At the HSE06 on r2SCAN geometries level, an O atom (bonded to 1 In, 1 Ga and 1 Zn; 3.11 Å from the defect) at an O vacancy holding one H (charge +1; as H on metal; the missing O was bonded to 3 In and 1 Zn; nearest metals Zn at 1.8 Å, In at 2.2 Å, In at 2.3 Å, In at 2.5 Å and Zn at 3.0 Å) in amorphous InGaZnO₄ (remark: such values missed their lab check; a learned potential made the glass) shows a quadrupole coupling C_Q of ¹⁷O of 4.12 MHz.